DFT results

1. free-standing rock-salt (Fm-3m) GaN(110) slab with 9 cation layers, no adsorbates: r2SCAN+rVV10 (remark: not checked against measurements; unsure, as the film's gap is nearly or fully closed in r2SCAN+rVV10; only metastable; rough) triplet–singlet energy difference (positive when the singlet is lower) 1.4 eV
2. dinickel silicide (space group Pnma), Ir interstitial defect (Ir_i): optB86b-vdW on r2SCAN geometries (remark: not checked against measurements; the whole cell distorts, so it may depend on the cell's size; it pushes an atom of Ni off its site) Ir defect formation energy (reference: elemental bulk Ir) 2.89 eV
3. aminated monoclinic HfO2 (001) carrying 3.8 μ-NH2 per nm² plus 3.8 μ-OH per nm², recoil ejection of Hf(NH2) from the surface, collective kick of the Hf(NH2) unit (shared ligands in) along the surface normal, outward, 5 Hf–O and 1 N–Hf bonds to the surface, Hf at −2.15 Å relative to the highest atom, 1.06 nm² cell, 0 K: PBEsol on r2SCAN geometries (remark: not checked against measurements) unrelaxed removal energy of neutral Hf(NH2) (all atoms fixed) 20.17 eV
4. perovskite CaTiO3 with 1 Pb for Ca in 8 formula units, stress-free, space group Pm: DD-PBE0 on r2SCAN+rVV10 geometries (remark: not checked against measurements) calculated VBM–CBM gap 3.07 eV
5. polar orthorhombic (Pca21) Hf0.5Zr0.5O2 with C on 3.12% of the anion sites and compensating vacancies on 3.12% of the O sites, stress-free, one quasi-random Hf16Zr16C2O60 cell: DFT-HSE06 (remark: not checked against measurements) BH 215 GPa, Hill-averaged shear modulus 102 GPa
6. amorphous indium gallium oxide with an atomic In:Ga ratio of 1:1, Ga atom (bonded to 4 O; 3.95 Å from the defect) at an O vacancy (charge +2; the missing O was bonded to 1 In and 2 Ga; nearest metals Ga at 1.8 Å, In at 1.9 Å, Ga at 2.9 Å, Ga at 3.2 Å and In at 3.7 Å): LAK on r2SCAN geometries (remark: such values missed their lab check; a learned potential made the glass) C_Q(⁷¹Ga) -11.6 MHz
7. neutral Si–N bond hydrolysis in SiF3–NHCH3 (SiCN cluster model) in water, in neat water with 3 additional explicit waters, associative route: LC-ωPBE-D3(BJ)/SMD//B3LYP-D4 (remark: this method missed its lab check; the change with temperature is unreliable; ωB97M-V's Si-N barriers are far below those from measured etch rates) log10 of the Eyring rate constant per bond (s⁻¹) in pure water at 80 °C 4.9, log10 of the Eyring rate constant per bond (s⁻¹) in pure water at 160 °C 6.4
8. pristine Ir(111), N atom (bonded to 2 C and W, and to Ir of the surface; one of 2 alike) of intact adsorbed W(NtBu)2(NMe2)2, adsorbed at a surface density of 0.63 × 10¹⁴ per cm²: RPBE ΔSCF on r2SCAN+rVV10 geometries (remark: its lab check passed, but had no case like this) N 1s core-level binding energy (CLBE, Fermi-level reference, aligned to one measured peak) 398.38 eV